Calculated properties

Compound, Symmetry, System, Functional, Result
GeSi15, Amm2, "-2.4% biaxial strain in the (010) plane, other dimensions held", PET-OMAD-S (machine-learned potential), "energy relative to the unstrained cell 15.83 meV/atom; mean in-plane stress, positive in tension -5.474 GPa"
10H-zinc sulfide, -, uniaxially strained by -1% along [11-20], Stillinger-Weber (force field), "energy relative to the unstrained cell 0.414 meV/atom; uniaxial stress, positive in tension -0.702 GPa"
Ta2Nb4AsP5, #44, "uniaxial ε_[001] = +3%, ε_⊥ = 0", DFT (r2SCAN), "energy relative to the unstrained cell 11.89 meV/atom; uniaxial stress, positive in tension 7.971 GPa"
TaNb4C5, #166, "(0001) biaxial strain, ε = +1.5%", DFT (PBE), "energy relative to the unstrained cell 8.787 meV/atom; mean in-plane stress, positive in tension 8.344 GPa"